{"compound": "Ge(100)-(2×1) with each dimer carrying OH on one atom and H on the other, OH always on the same side of the row", "system": "reaction O-H* + AlMe2(OiPr) → O-AlMe(OiPr)* + CH4 (first ligand exchange), surface cell area 1.28 nm²", "method": "rev-vdW-DF2//r²SCAN+rVV10", "remark": "r2SCAN+rVV10 missed its lab check on barriers", "activation energy from the adsorbed state [eV]": 0.91, "relative energy of the transition state (zero = separated reactants) [eV]": -0.82, "reverse barrier from the adsorbed products [eV]": 1.25}
{"compound": "amorphous SiO2 with 4.1 OH per nm²", "system": "reaction O-H* + O-Si(OH)3* → (O)2Si(OH)2* + H2O (condensation; following O-H* + SiCl4 → O-SiCl3* + HCl and then O-SiCl3* + H2O → O-SiCl2(OH)* + HCl and then O-SiCl2(OH)* + H2O → O-SiCl(OH)2* + HCl and then O-SiCl(OH)2* + H2O → O-Si(OH)3* + HCl; the grafted Si is bonded to one O of the surface), 1.45 nm² cell", "method": "HSE06-D3(BJ)//r²SCAN+rVV10", "remark": "not checked against measurements; one patch of a glass that a learned potential made", "energy barrier, largest rise from a minimum to a saddle point [eV]": 1.12, "E_b,rev (largest rise from a minimum to a transition state) [eV]": 0.86}
{"compound": "β-Si3N4(0001) with 6.0 NH2 and 6.0 NH per nm²", "system": "reaction Al-N-H* + AlCl3 → Al-N-AlCl2* + HCl (next cycle's ligand exchange; following N-H* + AlMe3 → N-AlMe2* + CH4 and then N-AlMe2* + NH3 → N-AlMe(NH2)* + CH4 and then N-AlMe(NH2)* + NH3 → N-Al(NH2)2* + CH4; the grafted Al is bonded to one N and two NH2 of the surface), 1.50 nm² cell", "method": "rev-vdW-DF2//r²SCAN+rVV10", "remark": "r2SCAN+rVV10 missed its lab check on barriers", "activation energy from the adsorbed state [eV]": 0.83, "transition state energy E_TS referenced to the non-interacting reactants [eV]": -1.76, "reverse energy barrier starting from an intermediate [eV]": 0.19, "overall energy barrier including desorption (largest rise from any state to a subsequent one) [eV]": 1.67}
{"compound": "otherwise H-covered Si(001)-(2×1) with SB steps (rebonded)", "system": "reaction Br* + H* → HBr(g) (recombinative desorption) at the two atoms of the upper terrace's last dimer (Si-Br and Si-H), surface cell area 4.73 nm²", "method": "RPBE//r²SCAN+rVV10", "remark": "r2SCAN+rVV10 missed its lab check on barriers; a structure isn't fully relaxed; no saddle was found", "activation energy E_a [eV]": 2.53}